crystal & space group & case & theory & remark & CBM depth below vacuum [eV] & experiment \\
\hline
Li$_2$H$_6$PtO$_6$ & P$\bar{3}$ & nanosheet, 1-layer & HSEsol & - & 1.0 & - \\
lithium strontium arsenide LiSrAs & Pnma & (010) face, 9.0 Å thick & r2SCAN+rVV10 & - & 1.9 & - \\
Cd$_5$S$_2$Se$_2$Te(010) slab & Cm & 4.3 Å thick & r2SCAN & - & 3.6 & - \\
Mg2Cd3S4Te & R3m & (11-20) surface, 4.2 Å film & optB88-vdW & - & 3.4 & - \\
Rb2NiBr5 & I4mm & (100) surface, 11.1 Å film & HSE06 & - & 5.9 & - \\
Cu$_2$AlBSe$_4$(100) slab & I$\bar{4}$ & 8.1 Å thick & HSE06 & doubtful: the cells may differ in a second way, such as a distortion that only some of them made, so their differences needn't come from the stated change & 3.8 & - \\
cesium rubidium gold chloride CsRbAuCl & R3m & (11$\bar{2}$0) face, 14.4 Å thick & MS0 & - & 1.6 & - \\
SiGe(100) slab & C2 & hydrogen-terminated film, 12.3 Å thick & TPSS & - & 3.6 & - \\
CsK2Sb & Fm-3m & (110) surface, 6.0 Å film & LAK & - & 1.9 & CsK2Sb (Fm-3m): electron affinity 1.1 eV \\
In$_2$AlN$_2$As(100) slab & Imm2 & 7.3 Å thick & PBEsol & - & 4.5 & - \\
CsClF$_2$(010) slab & C2/m & 12.1 Å thick & TASK & - & 2.2 & - \\
Cs$_2$VCl$_4$Br$_2$(100) slab & I4/mmm & 11.0 Å thick & r2SCAN & - & 5.8 & - \\
Rb$_2$Cd$_2$SSe$_2$(110) slab & C2/m & 12.2 Å thick & PBEsol & - & 2.4 & - \\
KNaPdS2 & Cmc21 & (010) surface, 11.0 Å film & HISS & - & 2.8 & - \\
cadmium telluride CdTe & Pnma & (001) face, 11.5 Å thick & PBEsol & - & 4.1 & CdTe (zinc blende, F-43m): electron affinity 4.3 eV \\
BiK$_{2}$Rb(11$\bar{2}$0) surface & P$\bar{6}$m2, #187 & thickness t = 12.4 Å & PBEsol & - & 2.5 & - \\
LaPbO$_2$Cl(001) slab & P2$_1$/m & 15.8 Å thick & r2SCAN & - & 1.9 & - \\
In2GaP2Sb & I-4m2 & (100) surface, 10.5 Å film & HSE06 & - & 3.9 & - \\
Pb2AuI7 & P-1 & (100) surface, 8.6 Å film & HSE06 & - & 4.8 & - \\
Ca4GeS5 & - & (100) film, about 9 Å thick (on the ordered crystal's own axes), with Pb for the outermost Ca & HSE06 & - & 2.3 & - \\
rubidium barium tantalum oxide RbBa$_2$TaO$_5$ & Immm & (100) face, 4.0 Å thick & r2SCAN & - & 0.9 & - \\
ScSbO4 & P21/c & (001) surface, 5.3 Å film & r2SCAN & - & 4.4 & - \\
magnesium cadmium telluride Mg$_2$CdTe$_3$ & Cc & (010) face, 20.5 Å thick & r2SCAN+D3(BJ)-ATM & - & 3.4 & - \\
Li4BaBi2 & R-3m & (11-20) surface, 12.1 Å film & r2SCAN+D3(BJ) & - & 2.9 & - \\